Computed values

compound; symmetry; case; theory; remark; result
orthorhombic CdMnTe2 (100); Pmn2_1, No. 31; film thickness 6.9 Å; PBE; not the ground state; E_vac − E_VBM 4.81 eV
monoclinic InSbTe3; C2/m, No. 12; 2D slab, layer count 2; PBE+D3(BJ); -; "mean nearest-neighbour distance 2.966 angstrom; out-of-plane distance between the outermost atoms 17.18 angstrom; mean interlayer d-spacing 9.949 angstrom"